Relaxed structures from a DFT study of these cases:
- a Si dangling bond (backed by two Si and one O) with added NH2 near the interface of HfO2 on Si(001)
- a Si dangling bond (backed by two Si and one O) near the interface of HfO2 on Si(001)

They can include metastable forms and reference structures, such as a clean host or a free molecule. Learned potentials proposed many of the starting structures, and made any amorphous part.

A periodic cell (H5Hf39NO90Si104), relaxed in r2SCAN:
239
Lattice="10.8885 0 0 0 10.8885 0 -0.3885 -0.5417 31.6355" pbc="T T T"
O 1.381 9.359 0.2
O 1.212 4.185 0.278
Si 7.653 8.404 0.407
Si 0.195 10.476 0.415
Si 5.379 10.735 0.448
Si 2.417 3.099 0.55
Si 7.45 3.203 0.748
Si 5.832 4.999 0.727
Si 10.876 5.212 0.658
Si 2.429 8.232 0.785
Si 1.243 1.338 1.684
Si 9.341 9.498 1.711
Si 6.548 1.362 1.861
Si 9.312 4.048 1.933
Si 3.982 4.135 1.934
Si 6.695 6.816 1.906
Si 3.946 9.553 1.925
Si 1.12 6.774 2.007
Si 8.025 0.001 3.126
Si 2.556 0.057 3.201
Si 10.734 2.624 3.155
Si 5.293 8.151 3.249
Si 10.615 8.173 3.235
Si 5.219 2.682 3.293
Si 2.585 5.463 3.284
Si 8.055 5.493 3.303
Si 1.2 4.033 4.546
Si 1.163 9.546 4.535
Si 6.68 9.534 4.547
Si 9.364 1.324 4.555
Si 6.633 4.083 4.584
Si 3.917 6.824 4.633
Si 3.881 1.347 4.651
Si 9.376 6.821 4.68
Si 5.298 -0.022 5.932
Si 10.706 -0.017 5.941
Si 8.01 2.707 5.918
Si 10.763 5.415 5.942
Si 2.525 8.188 5.932
Si 2.53 2.718 5.977
Si 5.274 5.435 5.964
Si 7.989 8.187 5.972
Si 1.169 1.348 7.307
Si 6.647 1.348 7.302
Si 3.908 4.076 7.331
Si 9.373 4.067 7.281
Si 1.209 6.792 7.319
Si 6.634 6.812 7.309
Si 3.916 9.519 7.287
Si 9.36 9.522 7.334
Si 2.557 -0.008 8.634
Si 8.018 5.443 8.627
Si 7.995 -0.009 8.69
Si 5.282 2.703 8.672
Si 10.715 2.717 8.663
Si 2.562 5.439 8.702
Si 10.718 8.145 8.678
Si 5.256 8.152 8.66
Si 3.892 1.337 10.022
Si 9.367 1.367 10.03
Si 1.184 4.06 10.049
Si 6.665 4.097 9.99
Si 9.359 6.77 10.037
Si 1.22 9.516 10.003
Si 6.605 9.506 10.034
Si 3.939 6.793 10.056
Si -0.125 0.006 11.352
Si 5.23 -0.022 11.394
Si 2.547 2.691 11.408
Si 8.022 2.764 11.361
Si 5.31 5.411 11.392
Si 10.725 5.423 11.419
Si 7.948 8.102 11.374
Si 2.566 8.166 11.383
Si 6.585 1.44 12.64
Si 9.359 9.507 12.599
Si 3.942 4.045 12.74
Si 1.246 6.782 12.74
Si 1.199 1.336 12.808
Si 9.37 4.071 12.809
Si 6.629 6.74 12.822
Si 3.887 9.498 12.805
Si 7.992 0.057 13.82
Si 10.692 8.159 13.971
Si 5.275 2.705 14.148
Si 2.652 5.425 14.111
Si 2.547 -0.019 14.207
Si -0.122 2.737 14.184
Si 8.001 5.38 14.22
Si 5.223 8.094 14.157
Si 6.689 9.603 15.162
Si 9.244 1.33 15.316
Si 9.476 6.773 15.425
Si 1.125 9.427 15.442
Si 1.319 4.1 15.532
Si 3.968 1.311 15.58
Si 6.601 4.029 15.622
Si 3.928 6.734 15.657
Si 8.117 8.347 16.442
Si 10.33 -0.282 16.565
Si 0.345 5.874 16.732
Si 1.988 7.629 16.675
Si 5.56 -0.01 16.761
Si 7.686 2.298 16.805
Si 2.918 2.969 16.907
Si 5.15 5.209 17.118
O 9.182 9.491 17.208
O 6.641 1.112 17.346
O 6.98 7.652 17.332
O 4.038 4.024 17.59
O 10.591 0.431 18.029
H 8.385 2.843 17.995
O 5.009 9.89 17.97
H 2.163 8.063 18.079
O -0.008 5.42 18.242
O 2.361 2.329 18.306
O 5.744 5.759 18.546
Hf 5.98 7.998 19.041
Hf 9.231 10.228 19.312
O 7.723 8.977 19.41
Hf 0.997 1.394 19.467
O 1.675 10.291 19.542
O 3.913 7.884 19.581
Hf 3.679 9.994 19.705
O 10.576 2.836 19.791
O 8.576 6.146 19.847
O 8.086 0.895 19.887
O 4.329 1.057 19.934
O 5.975 3.009 20.03
Hf 10.114 4.856 19.977
Hf 3.939 3.165 20.197
O 10.121 8.738 20.303
Hf 6.831 4.954 20.446
O 2.482 4.554 20.486
O 5.493 9.724 20.624
O 8.504 3.772 20.661
O 10.489 0.373 20.789
Hf 6.246 0.898 20.772
O 6.521 7.129 20.758
O 2.087 1.963 21.075
O 4.817 5.057 21.053
Hf 3.34 6.613 21.137
Hf 8.39 7.847 21.175
Hf 9.211 2.006 21.385
O 0.352 5.272 21.549
Hf 0.863 9.574 21.477
O 1.524 7.64 21.579
O 2.955 10.064 21.636
O 7.635 9.886 21.887
O 7.31 1.939 22.186
O 4.05 2.876 22.237
Hf 1.668 3.803 22.286
O 4.42 7.665 22.333
O 9.144 6.342 22.416
O 6.903 4.935 22.498
O 5.251 0.465 22.646
O -0.219 2.821 22.563
Hf 3.206 0.862 22.744
Hf 5.708 9.105 22.751
O 3.041 5.432 22.932
O 10.189 8.73 22.85
Hf 0.166 6.761 23.002
Hf 5.02 4.523 23.221
O 1.08 -0.255 23.265
O 7.425 7.958 23.253
O 9.226 0.766 23.398
O 2.047 2.252 23.685
Hf 8.63 9.751 23.72
Hf 7.842 6.003 24.018
Hf 0.216 1.472 24.087
Hf 6.793 1.481 24.095
O 0.873 5.037 24.062
O 1.646 7.726 24.345
O 5.98 3.236 24.409
O 6.684 10.349 24.429
O 3.314 -0.258 24.495
O 5.733 5.987 24.517
O 9.942 6.649 24.841
O 4.981 8.581 24.759
Hf 2.628 5.99 24.945
O 3.67 4.238 25.086
O 8.555 4.41 25.209
Hf 1.671 9.572 25.267
O 0.259 2.852 25.539
O 5.147 1.322 25.598
O 8.874 9.607 25.709
O 0.731 0.389 25.795
O 8.009 1.506 25.764
Hf 10.524 4.794 25.767
O 7.662 7.03 25.85
Hf 4.798 10.264 25.899
Hf 5.687 7.248 26.104
Hf 4.403 2.989 26.392
O 1.419 5.65 26.543
O 3.669 6.825 26.495
Hf 9.421 7.763 26.576
O 0.36 8.696 26.729
Hf 7.812 3.28 26.847
O 3.07 9.479 26.79
O 5.954 4.185 26.891
O 6.25 9.195 27.052
Hf 8.023 -0.137 27.309
O 2.525 2.669 27.323
Hf 0.491 1.814 27.357
O 9.787 3.37 27.356
O 9.91 5.981 27.517
O 4.514 0.31 27.948
O 9.834 0.484 27.869
O 7.109 1.698 28.016
Hf 2.331 6.655 28.107
O 6.132 6.731 28.125
O 8.904 8.886 28.223
O 1.452 0.212 28.554
O 7.843 4.318 28.74
O 3.685 5.279 28.677
Hf -0.054 9.712 28.695
O 4.742 2.942 28.758
Hf 3.139 9.921 28.81
Hf 5.872 4.881 28.877
Hf 10.099 4.609 29.024
O 1.66 8.456 28.983
O 0.547 2.956 29.088
Hf 2.528 3.589 29.135
O 6.962 -0.439 29.195
O 1.217 5.338 29.18
Hf 6.412 8.482 29.185
Hf 5.65 1.161 29.284
O 4.425 8.458 29.282
O 7.514 7.378 30.516
O 10.245 10.213 30.526
O 4.451 -0.01 30.665
O 2.789 2.443 30.749
O 5.405 4.864 30.794
H 3.71 7.05 30.793
H 7.267 2.308 30.904
O 9.789 5.129 30.913
H 2.43 5.959 30.867
N 2.901 6.734 31.308
O 6.102 9.038 31.603

A periodic cell (H5Hf39NO90Si104), relaxed in r2SCAN:
239
Lattice="10.8885 0 0 0 10.8885 0 -0.3885 -0.5417 31.6355" pbc="T T T"
O 1.374 9.356 0.193
O 1.206 4.182 0.27
Si 7.647 8.402 0.398
Si 0.189 10.474 0.407
Si 5.372 10.733 0.44
Si 2.412 3.097 0.541
Si 7.445 3.2 0.739
Si 5.827 4.996 0.719
Si 10.871 5.21 0.651
Si 2.422 8.229 0.779
Si 1.238 1.336 1.676
Si 9.335 9.496 1.703
Si 6.542 1.359 1.853
Si 9.306 4.046 1.925
Si 3.976 4.134 1.926
Si 6.69 6.815 1.897
Si 3.941 9.55 1.917
Si 1.113 6.772 2
Si 8.019 -0.001 3.117
Si 10.728 2.622 3.147
Si 2.55 0.055 3.193
Si 5.288 8.149 3.241
Si 10.609 8.171 3.227
Si 5.213 2.68 3.284
Si 2.579 5.461 3.276
Si 8.049 5.491 3.295
Si 9.359 1.322 4.547
Si 1.194 4.031 4.538
Si 1.157 9.544 4.526
Si 6.674 9.532 4.539
Si 3.876 1.345 4.643
Si 6.628 4.081 4.575
Si 3.911 6.822 4.625
Si 9.37 6.819 4.673
Si 5.293 -0.024 5.924
Si 10.7 -0.019 5.932
Si 8.005 2.705 5.909
Si 10.757 5.414 5.934
Si 2.519 8.186 5.924
Si 2.525 2.716 5.968
Si 5.269 5.433 5.956
Si 7.984 8.185 5.964
Si 1.163 1.346 7.299
Si 6.642 1.346 7.294
Si 3.903 4.074 7.323
Si 9.368 4.065 7.273
Si 1.203 6.79 7.311
Si 6.629 6.81 7.301
Si 3.911 9.517 7.278
Si 9.354 9.52 7.326
Si 2.551 -0.009 8.626
Si 8.013 5.441 8.619
Si 7.989 -0.011 8.682
Si 5.276 2.702 8.664
Si 10.71 2.716 8.655
Si 2.557 5.437 8.694
Si 10.712 8.143 8.669
Si 5.251 8.15 8.652
Si 3.886 1.335 10.014
Si 9.362 1.365 10.022
Si 1.179 4.059 10.04
Si 6.659 4.096 9.982
Si 3.933 6.792 10.048
Si 9.353 6.768 10.028
Si 1.214 9.514 9.995
Si 6.6 9.504 10.026
Si -0.131 0.004 11.343
Si 5.225 -0.024 11.386
Si 2.542 2.689 11.4
Si 8.016 2.762 11.352
Si 5.305 5.409 11.384
Si 10.72 5.422 11.411
Si 7.943 8.1 11.366
Si 2.561 8.164 11.375
Si 6.58 1.438 12.632
Si 9.354 9.505 12.59
Si 3.937 4.044 12.732
Si 1.24 6.78 12.732
Si 1.193 1.335 12.8
Si 9.364 4.07 12.8
Si 6.623 6.739 12.813
Si 3.882 9.496 12.796
Si 7.987 0.055 13.812
Si 10.687 8.157 13.963
Si 5.27 2.704 14.139
Si 2.646 5.423 14.103
Si 5.217 8.093 14.148
Si 2.542 -0.02 14.199
Si -0.127 2.736 14.176
Si 7.995 5.378 14.212
Si 6.684 9.601 15.154
Si 9.239 1.328 15.307
Si 9.47 6.772 15.416
Si 1.12 9.426 15.434
Si 1.313 4.099 15.524
Si 3.963 1.31 15.572
Si 6.596 4.028 15.613
Si 3.923 6.732 15.649
Si 8.111 8.346 16.434
Si 10.325 -0.283 16.557
Si 0.339 5.872 16.723
Si 1.982 7.627 16.667
Si 5.554 -0.012 16.753
Si 7.681 2.297 16.796
Si 2.913 2.968 16.898
Si 5.145 5.207 17.11
O 9.177 9.49 17.2
O 6.636 1.111 17.337
O 6.975 7.651 17.325
O 4.033 4.022 17.583
O 10.586 0.43 18.021
H 8.38 2.842 17.986
O 5.004 9.889 17.962
H 2.158 8.061 18.071
O -0.014 5.419 18.234
O 2.356 2.327 18.298
O 5.739 5.758 18.538
Hf 5.975 7.997 19.034
Hf 9.226 10.227 19.305
O 7.718 8.976 19.403
Hf 0.991 1.393 19.459
O 1.67 10.291 19.535
O 3.908 7.884 19.573
Hf 3.674 9.993 19.697
O 10.571 2.836 19.783
O 8.571 6.145 19.84
O 8.081 0.894 19.88
O 4.323 1.057 19.927
O 5.97 3.008 20.023
Hf 10.109 4.855 19.969
Hf 3.934 3.164 20.189
O 10.116 8.738 20.295
Hf 6.826 4.953 20.438
O 2.477 4.553 20.478
O 5.488 9.724 20.616
O 8.499 3.771 20.653
O 10.484 0.373 20.781
Hf 6.241 0.898 20.765
O 6.516 7.128 20.75
O 4.812 5.056 21.045
O 2.081 1.962 21.067
Hf 3.335 6.612 21.129
Hf 8.386 7.846 21.168
Hf 9.206 2.005 21.377
O 0.347 5.272 21.541
Hf 0.858 9.573 21.469
O 1.519 7.639 21.571
O 2.95 10.063 21.628
O 7.63 9.885 21.88
O 7.306 1.939 22.178
O 4.045 2.876 22.229
Hf 1.663 3.802 22.278
O 4.415 7.665 22.326
O 9.138 6.341 22.409
O 6.898 4.934 22.49
O 5.246 0.465 22.638
O -0.225 2.82 22.555
Hf 3.201 0.862 22.736
Hf 5.703 9.104 22.743
O 10.184 8.729 22.842
O 3.036 5.431 22.924
Hf 0.161 6.76 22.994
Hf 5.014 4.522 23.213
O 7.42 7.957 23.246
O 1.075 -0.256 23.257
O 9.221 0.766 23.391
O 2.042 2.251 23.677
Hf 8.625 9.75 23.712
Hf 7.837 6.002 24.011
Hf 0.211 1.471 24.08
Hf 6.788 1.48 24.088
O 0.868 5.036 24.054
O 1.641 7.726 24.337
O 5.973 3.235 24.402
O 6.68 10.348 24.422
O 3.309 -0.258 24.487
O 5.729 5.986 24.509
O 9.937 6.648 24.833
O 4.976 8.58 24.752
Hf 2.623 5.989 24.937
O 3.665 4.237 25.078
O 8.55 4.409 25.201
Hf 1.666 9.571 25.259
O 0.255 2.852 25.532
O 5.143 1.321 25.591
O 8.869 9.606 25.702
O 0.726 0.388 25.787
O 8.004 1.505 25.756
Hf 10.519 4.794 25.759
O 7.657 7.029 25.843
Hf 4.793 10.263 25.892
Hf 5.683 7.247 26.096
Hf 4.399 2.989 26.383
O 1.415 5.65 26.535
O 3.664 6.825 26.486
Hf 9.416 7.762 26.568
O 0.355 8.695 26.721
Hf 7.807 3.28 26.84
O 3.065 9.478 26.783
O 5.95 4.184 26.883
O 6.245 9.194 27.045
Hf 8.018 -0.138 27.302
Hf 0.486 1.813 27.35
O 2.521 2.669 27.315
O 9.782 3.37 27.349
O 9.906 5.98 27.509
O 4.509 0.308 27.941
O 9.829 0.484 27.861
O 7.104 1.697 28.009
Hf 2.327 6.655 28.098
O 6.127 6.73 28.117
O 8.9 8.885 28.215
O 1.448 0.211 28.547
O 4.737 2.941 28.75
O 7.839 4.317 28.732
O 3.68 5.278 28.669
Hf -0.058 9.711 28.688
Hf 3.134 9.921 28.804
Hf 5.868 4.88 28.869
Hf 10.095 4.609 29.017
O 1.655 8.455 28.976
O 0.543 2.956 29.081
Hf 2.524 3.589 29.127
O 6.957 -0.44 29.188
O 1.213 5.338 29.173
Hf 6.405 8.481 29.177
Hf 5.646 1.16 29.277
O 4.418 8.455 29.273
O 7.509 7.377 30.507
O 10.24 10.212 30.518
O 4.444 -0.014 30.656
O 2.784 2.441 30.741
O 5.401 4.861 30.786
H 3.699 7.049 30.784
H 7.263 2.306 30.896
O 9.784 5.128 30.905
H 2.413 5.966 30.85
N 2.893 6.729 31.302
O 6.096 9.035 31.594

A periodic cell (H5Hf39NO90Si104), relaxed in r2SCAN:
239
Lattice="10.8885 0 0 0 10.8885 0 -0.3885 -0.5417 31.6355" pbc="T T T"
O 1.382 9.331 0.129
O 1.232 4.139 0.276
Si 7.682 8.379 0.397
Si 0.203 10.453 0.393
Si 5.428 10.734 0.463
Si 2.428 3.043 0.552
Si 2.451 8.204 0.641
Si 7.493 3.163 0.743
Si 5.871 4.951 0.732
Si 0.007 5.167 0.653
Si 1.261 1.291 1.687
Si 9.376 9.461 1.704
Si 6.599 1.334 1.883
Si 9.341 4.011 1.943
Si 4.012 4.078 1.929
Si 1.192 6.737 1.937
Si 6.731 6.783 1.899
Si 3.958 9.504 1.871
Si 8.07 -0.034 3.131
Si 2.588 0.006 3.183
Si 10.759 2.584 3.158
Si 5.31 8.12 3.222
Si 10.685 8.134 3.196
Si 5.259 2.649 3.301
Si 2.623 5.429 3.263
Si 8.086 5.462 3.303
Si 1.228 4.005 4.531
Si 1.196 9.511 4.527
Si 6.701 9.501 4.529
Si 3.909 1.306 4.637
Si 9.396 1.29 4.563
Si 6.663 4.059 4.588
Si 3.946 6.794 4.62
Si 9.427 6.795 4.653
Si 5.326 -0.055 5.924
Si 10.739 -0.052 5.938
Si 8.037 2.677 5.918
Si 10.793 5.386 5.933
Si 2.554 8.154 5.925
Si 8.025 8.157 5.946
Si 2.559 2.687 5.96
Si 5.3 5.411 5.96
Si 1.197 1.322 7.299
Si 6.67 1.319 7.297
Si 3.932 4.048 7.322
Si 9.4 4.042 7.275
Si 1.234 6.763 7.313
Si 6.667 6.788 7.295
Si 3.942 9.49 7.28
Si 9.382 9.493 7.324
Si 2.582 -0.033 8.627
Si 8.042 5.418 8.62
Si 8.018 -0.036 8.684
Si 5.303 2.677 8.666
Si 10.741 2.691 8.657
Si 2.585 5.411 8.696
Si 5.286 8.126 8.651
Si 10.739 8.117 8.67
Si 3.912 1.314 10.017
Si 9.388 1.344 10.023
Si 1.204 4.037 10.045
Si 6.684 4.075 9.984
Si 9.379 6.746 10.032
Si 3.961 6.77 10.047
Si 1.238 9.493 9.995
Si 6.626 9.483 10.03
Si -0.107 -0.016 11.347
Si 5.249 -0.044 11.39
Si 2.566 2.668 11.405
Si 8.039 2.742 11.355
Si 5.328 5.389 11.387
Si 10.743 5.401 11.415
Si 2.585 8.144 11.375
Si 7.967 8.079 11.37
Si 6.6 1.422 12.637
Si 9.374 9.488 12.595
Si 3.956 4.027 12.736
Si 1.26 6.765 12.736
Si 1.213 1.317 12.804
Si 9.384 4.052 12.805
Si 6.644 6.721 12.818
Si 3.901 9.479 12.8
Si 8.004 0.037 13.818
Si 10.706 8.142 13.97
Si 5.288 2.689 14.146
Si 2.663 5.407 14.107
Si 2.56 -0.037 14.205
Si -0.109 2.719 14.18
Si 8.013 5.362 14.219
Si 5.236 8.076 14.152
Si 6.696 9.588 15.163
Si 9.253 1.314 15.311
Si 9.482 6.762 15.424
Si 1.134 9.414 15.443
Si 1.324 4.088 15.529
Si 3.975 1.3 15.579
Si 6.609 4.017 15.623
Si 3.937 6.719 15.651
Si 8.122 8.335 16.447
Si 10.337 10.596 16.568
Si 0.349 5.862 16.734
Si 1.997 7.614 16.672
Si 5.564 -0.021 16.761
Si 7.696 2.285 16.801
Si 2.92 2.959 16.905
Si 5.153 5.199 17.119
O 9.19 9.479 17.211
O 6.65 1.098 17.341
O 6.987 7.646 17.344
O 4.037 4.016 17.585
O 10.589 0.429 18.029
H 8.398 2.827 17.99
O 5.007 9.886 17.972
H 2.178 8.047 18.076
O -0.011 5.419 18.245
O 2.351 2.325 18.3
O 5.737 5.757 18.547
Hf 5.97 8.002 19.044
Hf 9.225 10.232 19.313
O 7.71 8.99 19.417
Hf 0.989 1.403 19.471
O 1.664 10.295 19.546
O 3.901 7.887 19.59
Hf 3.668 9.998 19.709
O 10.564 2.843 19.788
O 8.081 0.9 19.884
O 4.322 1.063 19.937
O 8.575 6.158 19.861
O 5.963 3.02 20.037
Hf 10.11 4.864 19.985
Hf 3.932 3.173 20.218
O 10.106 8.746 20.316
O 2.47 4.563 20.502
Hf 6.819 4.962 20.455
O 5.479 9.726 20.628
O 8.496 3.784 20.667
O 10.48 0.381 20.788
Hf 6.241 0.893 20.77
O 6.511 7.134 20.756
O 2.081 1.975 21.078
O 4.803 5.065 21.064
Hf 3.324 6.618 21.154
Hf 8.376 7.852 21.183
Hf 9.202 2.014 21.384
Hf 0.851 9.583 21.482
O 0.339 5.286 21.564
O 1.51 7.652 21.595
O 2.945 10.073 21.638
O 7.604 9.911 21.899
O 7.299 1.949 22.175
O 4.04 2.89 22.255
Hf 1.661 3.823 22.308
O 4.414 7.671 22.337
O 9.13 6.362 22.435
O 6.886 4.968 22.504
O 5.238 0.481 22.642
O -0.23 2.835 22.559
Hf 3.191 0.876 22.745
Hf 5.685 9.117 22.761
O 10.174 8.749 22.868
O 3.025 5.447 22.963
Hf 0.155 6.771 23.021
Hf 5.006 4.545 23.24
O 1.067 -0.241 23.263
O 7.404 7.977 23.26
O 9.214 0.777 23.391
O 2.033 2.263 23.692
Hf 8.609 9.766 23.723
Hf 7.819 6.022 24.034
Hf 0.197 1.489 24.085
Hf 6.76 1.504 24.078
O 0.856 5.052 24.085
O 6.017 3.276 24.403
O 1.631 7.729 24.363
O 3.298 -0.256 24.479
O 5.702 6.005 24.536
O 6.64 10.367 24.452
O 4.95 8.581 24.767
O 9.92 6.665 24.856
Hf 2.608 6.002 25.012
O 3.654 4.243 25.122
O 8.54 4.431 25.211
Hf 1.643 9.584 25.252
O 0.233 2.868 25.537
O 5.093 1.364 25.563
O 7.98 1.517 25.745
O 8.832 9.61 25.708
O 0.706 0.404 25.786
Hf 10.508 4.812 25.785
O 7.625 7.038 25.87
Hf 4.797 10.289 25.872
Hf 5.645 7.258 26.129
Hf 4.35 2.987 26.442
O 1.391 5.663 26.589
O 3.634 6.841 26.569
Hf 9.391 7.766 26.583
O 0.31 8.739 26.717
Hf 7.77 3.289 26.818
O 3.054 9.504 26.758
O 5.915 4.191 26.902
O 6.222 9.201 27.056
Hf 7.99 -0.127 27.294
Hf 0.442 1.818 27.349
O 2.474 2.66 27.346
O 9.744 3.369 27.347
O 9.862 5.984 27.532
O 4.503 0.336 27.923
O 9.8 0.485 27.858
O 7.091 1.706 27.998
O 6.083 6.734 28.156
O 8.866 8.886 28.23
Hf 2.312 6.617 28.251
O 1.421 0.23 28.539
O 7.804 4.31 28.747
O 3.656 5.201 28.683
Hf -0.085 9.724 28.677
Hf 3.104 9.944 28.733
O 4.723 2.927 28.767
Hf 5.839 4.872 28.885
Hf 10.032 4.585 29.026
O 1.636 8.493 28.953
O 0.476 2.914 29.107
O 6.963 -0.427 29.186
Hf 2.454 3.554 29.162
O 1.143 5.277 29.172
Hf 6.43 8.497 29.185
Hf 5.639 1.162 29.282
O 4.439 8.552 29.303
O 7.53 7.361 30.504
O 10.227 10.221 30.522
H 3.677 7.419 30.606
O 4.526 0.051 30.717
O 2.773 2.377 30.743
O 5.352 4.858 30.814
H 7.313 2.274 30.903
O 9.763 5.076 30.932
N 2.862 6.882 30.918
H 3.216 5.962 31.167
O 6.143 9.029 31.607

A periodic cell (H5Hf39NO90Si104), relaxed in HSE06:
239
Lattice="10.8885 0 0 0 10.8885 0 -0.3885 -0.5417 31.6355" pbc="T T T"
O 6.569 9.611 0.032
O 1.406 9.354 0.143
O 1.239 4.145 0.304
Si 7.693 8.403 0.417
Si 0.218 10.463 0.398
Si 5.496 10.786 0.534
Si 2.43 3.046 0.572
Si 5.891 4.95 0.749
Si 0.017 5.177 0.662
Si 2.473 8.228 0.652
Si 7.517 3.175 0.792
Si 1.265 1.299 1.705
Si 9.399 9.47 1.719
Si 4.027 4.078 1.939
Si 1.21 6.751 1.939
Si 6.739 6.796 1.905
Si 3.981 9.533 1.881
Si 6.645 1.359 1.963
Si 9.359 4.034 1.971
Si 2.599 0.018 3.195
Si 8.108 -0.029 3.168
Si 10.772 2.596 3.175
Si 5.321 8.135 3.229
Si 10.703 8.142 3.205
Si 5.27 2.668 3.333
Si 2.638 5.438 3.264
Si 8.094 5.482 3.316
Si 1.243 4.018 4.537
Si 1.209 9.521 4.534
Si 6.715 9.508 4.54
Si 9.42 1.302 4.588
Si 6.674 4.079 4.603
Si 3.957 6.805 4.622
Si 3.915 1.317 4.652
Si 9.438 6.809 4.662
Si 5.335 -0.048 5.927
Si 8.045 2.688 5.923
Si 10.802 5.394 5.933
Si 2.563 8.161 5.926
Si 10.757 -0.045 5.951
Si 2.567 2.699 5.968
Si 5.308 5.426 5.967
Si 8.035 8.166 5.955
Si 1.209 1.333 7.305
Si 6.676 1.328 7.296
Si 3.94 4.059 7.323
Si 9.408 4.051 7.275
Si 1.24 6.771 7.311
Si 6.675 6.799 7.299
Si 3.95 9.496 7.278
Si 9.39 9.503 7.327
Si 2.59 -0.029 8.624
Si 8.047 5.423 8.616
Si 5.289 8.134 8.648
Si 8.021 -0.028 8.681
Si 5.308 2.683 8.661
Si 10.744 2.698 8.653
Si 2.588 5.418 8.692
Si 10.744 8.122 8.665
Si 3.916 1.319 10.009
Si 9.389 1.351 10.016
Si 1.206 4.043 10.036
Si 6.687 4.08 9.974
Si 3.963 6.777 10.039
Si 9.382 6.752 10.023
Si 1.241 9.5 9.985
Si 6.627 9.491 10.022
Si -0.108 -0.013 11.332
Si 8.039 2.747 11.343
Si 5.249 -0.04 11.379
Si 2.564 2.669 11.388
Si 5.328 5.392 11.372
Si 10.742 5.404 11.403
Si 2.584 8.148 11.362
Si 7.966 8.082 11.353
Si 6.598 1.427 12.619
Si 9.37 9.49 12.575
Si 3.953 4.028 12.713
Si 1.258 6.769 12.718
Si 1.211 1.32 12.785
Si 9.382 4.056 12.789
Si 6.642 6.725 12.798
Si 3.898 9.483 12.784
Si 7.998 0.036 13.794
Si 10.699 8.143 13.945
Si 5.282 2.692 14.12
Si 2.656 5.406 14.079
Si 5.23 8.076 14.128
Si 2.553 -0.036 14.183
Si -0.114 2.719 14.157
Si 8.008 5.365 14.195
Si 6.685 9.59 15.139
Si 9.248 1.311 15.282
Si 9.473 6.768 15.397
Si 1.124 9.413 15.415
Si 3.968 1.305 15.548
Si 1.316 4.091 15.499
Si 6.599 4.021 15.592
Si 3.929 6.713 15.616
Si 8.112 8.341 16.421
Si 10.326 10.592 16.544
Si 1.988 7.606 16.631
Si 5.55 -0.016 16.732
Si 0.336 5.862 16.701
Si 7.684 2.285 16.757
Si 2.911 2.962 16.873
Si 5.141 5.199 17.088
O 9.178 9.481 17.187
O 6.639 1.104 17.296
O 6.979 7.663 17.324
O 4.026 4.018 17.544
H 8.383 2.821 17.949
O 10.579 0.42 18.004
H 2.186 8.034 18.032
O 4.992 9.904 17.951
O -0.035 5.42 18.208
O 2.336 2.323 18.261
O 5.723 5.758 18.514
Hf 5.96 8.006 19.023
Hf 9.214 10.231 19.29
Hf 0.981 1.403 19.442
O 7.702 8.985 19.408
O 1.656 10.301 19.526
O 3.89 7.896 19.571
Hf 3.66 10.004 19.696
O 10.554 2.841 19.766
O 8.068 0.889 19.874
O 4.308 1.069 19.939
O 8.568 6.155 19.858
O 5.947 3.019 20.041
Hf 10.1 4.861 19.954
Hf 3.919 3.179 20.217
O 10.089 8.753 20.304
Hf 6.807 4.962 20.447
O 2.46 4.573 20.493
O 8.487 3.782 20.635
O 5.468 9.732 20.61
O 6.501 7.128 20.728
O 10.472 0.384 20.758
Hf 6.228 0.895 20.763
O 2.07 1.988 21.049
O 4.79 5.067 21.051
Hf 3.311 6.621 21.138
Hf 8.361 7.849 21.167
Hf 9.192 2.015 21.356
O 0.317 5.284 21.542
Hf 0.833 9.582 21.459
O 1.492 7.652 21.578
O 2.923 10.081 21.617
O 7.581 9.904 21.895
O 7.298 1.939 22.165
O 4.015 2.899 22.246
Hf 1.641 3.826 22.289
O 4.401 7.675 22.315
O 9.111 6.368 22.43
O -0.245 2.83 22.537
O 6.87 4.972 22.491
O 5.223 0.488 22.628
Hf 3.175 0.882 22.72
Hf 5.67 9.116 22.749
O 3.011 5.452 22.948
O 10.158 8.749 22.853
Hf 0.135 6.77 23.005
O 1.052 -0.247 23.248
Hf 4.99 4.551 23.229
O 7.386 7.976 23.248
O 9.209 0.766 23.379
O 2.01 2.26 23.663
Hf 8.59 9.762 23.707
Hf 7.8 6.022 24.027
Hf 0.181 1.489 24.065
Hf 6.738 1.508 24.066
O 0.839 5.054 24.068
O 1.609 7.721 24.346
O 5.995 3.275 24.379
O 6.616 10.371 24.437
O 3.288 -0.255 24.454
O 5.692 6.003 24.526
O 9.898 6.656 24.844
O 4.942 8.573 24.753
Hf 2.586 5.995 24.993
O 3.64 4.244 25.109
O 8.52 4.429 25.205
Hf 1.619 9.587 25.208
O 0.208 2.862 25.522
O 5.078 1.369 25.564
O 7.952 1.515 25.735
O 8.798 9.6 25.693
O 0.698 0.409 25.763
Hf 10.484 4.806 25.772
Hf 4.792 10.287 25.841
O 7.606 7.029 25.868
Hf 5.628 7.254 26.126
Hf 4.326 2.989 26.438
O 1.373 5.649 26.57
O 3.613 6.825 26.558
Hf 9.379 7.764 26.564
O 0.283 8.753 26.682
O 3.043 9.483 26.703
Hf 7.753 3.288 26.82
O 5.896 4.181 26.901
O 6.189 9.187 27.045
Hf 7.98 -0.124 27.281
Hf 0.428 1.816 27.331
O 2.454 2.656 27.343
O 9.732 3.372 27.335
O 9.856 5.981 27.521
O 9.793 0.476 27.843
O 4.481 0.32 27.917
O 7.1 1.706 28
Hf 2.278 6.579 28.225
O 6.031 6.738 28.17
O 8.864 8.884 28.213
O 1.403 0.213 28.515
Hf 3.063 9.917 28.644
O 7.788 4.316 28.732
O 3.632 5.181 28.685
Hf -0.11 9.716 28.667
O 4.706 2.915 28.756
Hf 5.81 4.859 28.886
O 1.614 8.461 28.899
Hf 10.011 4.578 29.021
O 0.455 2.902 29.092
O 6.96 -0.434 29.15
Hf 2.429 3.534 29.17
O 1.125 5.254 29.165
Hf 6.409 8.504 29.186
Hf 5.629 1.148 29.27
O 4.437 8.638 29.362
O 7.511 7.394 30.518
O 10.244 10.212 30.523
H 3.642 7.495 30.577
O 4.665 0.174 30.821
O 2.747 2.371 30.753
O 5.367 4.825 30.822
O 9.774 5.058 30.933
N 2.87 6.917 30.922
H 7.347 2.267 30.963
H 3.276 6.023 31.172
